DFT results

C<sub>5</sub>H<sub>11</sub>NO in Fdd2
functional: r2SCAN+rVV10
ΔE(VB1–VB2): 0.00 eV

AuK<sub>2</sub>As in Cmcm
functional: r2SCAN+rVV10
ΔE(VB1–VB2): 0.49 eV

Sn<sub>2</sub>BaF<sub>6</sub> in C2/c
functional: r²SCAN
ΔE(VB1–VB2): 0.37 eV

AsHS<sub>2</sub> in Pna2<sub>1</sub>
functional: r2SCAN+rVV10
ΔE(VB1–VB2): 0.00 eV

Na3TaSe3S in R3m
functional: r2SCAN+rVV10
ΔE(VB1–VB2): 0.10 eV

C7H4BClF3KO in P21/c
functional: r2SCAN+rVV10
ΔE(VB1–VB2): 0.00 eV

BaYGe4N7 in P63mc
functional: r²SCAN
ΔE(VB1–VB2): 0.02 eV

ZrBi<sub>2</sub>CaO<sub>6</sub> in R3
functional: r²SCAN
ΔE(VB1–VB2): 0.08 eV

skutterudite CoSb<sub>3</sub>
functional: r²SCAN
ΔE(VB1–VB2): 0.63 eV

ScAuS<sub>2</sub> in R3m
functional: r²SCAN
ΔE(VB1–VB2): 0.00 eV

RbInC<sub>2</sub>O<sub>6</sub> in R-3
functional: r²SCAN
ΔE(VB1–VB2): 0.02 eV

ScH<sub>2</sub>Cl in R-3m
functional: r2SCAN+rVV10
ΔE(VB1–VB2): 2.56 eV